First-principles data

[r²SCAN] CsIrS2 [P63/mmc], neutral S monovacancy, 32 atoms per supercell: average outward relaxation of the first-neighbor shell around the defect = 0.010 Å, largest displacement of a host atom = 0.072 Å
[vdW-DF2] MnCo4Ni4, (100) film, about 11 Å thick (on the ordered crystal's own axes), with Pd for the outermost Ni: electron work function = 5.05 eV
[HSE] Zn5S2SeTe2 [Cm]: lattice constant a = 13.55 Å, length of lattice vector b = 4.084 Å, c-axis lattice parameter = 9.975 Å, crystal density = 5.029 g cm⁻³, average nearest-neighbor distance ⟨dNN⟩ = 2.427 Å, conventional unit-cell parameter β = 119.8 deg
[r²SCAN] CaIn2PbBr6 [R3], neutral In monovacancy (site 2 of 2), 30 atoms per supercell: average outward relaxation of the first-neighbor shell around the defect = 0.045 Å, largest displacement of a host atom = 0.521 Å
[r2SCAN+D3(BJ)] Pd25Ge9 [P-3], Au substituting for Pd (next to 3 Ge and 9 Pd), 1 in 25: mean density of states in a window of roughly ±0.4 eV centred on EF = 0.396 states/eV per atom
[r²SCAN] InGa4Sb5 [Imm2], (100) surface, 8.8 Å film: E_surf = 0.53 J m⁻²
[HSE] cubic BaZrO3 [Pm-3m], Gd substituting for Ba, 25% Gd (remark: doubtful): net spin magnetization integrated over the cell = 7 μB, max. atomic spin moment ms = 6.971 μB
[LDA] TiSiGe [Fdd2], neutral Ti monovacancy, 36 atoms per supercell: mean density of states in a window of roughly ±0.4 eV centred on EF = 0.436 states/eV per atom
[GGA-PBEsol] MgHgS2 [Cm]: calculated band gap = 1.06 eV
[r2SCAN+SOC] Hf4Zr4C4N [C2/m] (remark: doubtful: it includes the strain energy of another functional's geometry): mixing energy relative to Hf8C4N and Zr8C4N in the R-3m structure = -0.792 meV atom⁻¹
[GGA-PBEsol] LaPd3Ge [Imma]: elastic Debye temperature θD = 223.5 K
[GGA-PBEsol] Ni3Cu2Al5 (100) [Cmmm], 4.1 Å thick: electron work function = 4.72 eV